With r2SCAN meta-GGA, we obtain for near-interface O vacancy in Al₂O₃/In₀.₅Ga₀.₅As(110) (0.8 Å into the amorphous Al2O3 from interface 2, the lower (110) face of In0.5Ga0.5As against Al2O3, at a site bonded to 2 Al + 1 Ga) (remark: one site in one model; shallow levels aren't counted; includes a wider rearrangement of the stack) a stable charge from the valence band maximum to the conduction band minimum of In₀.₅Ga₀.₅As of 0.00 e.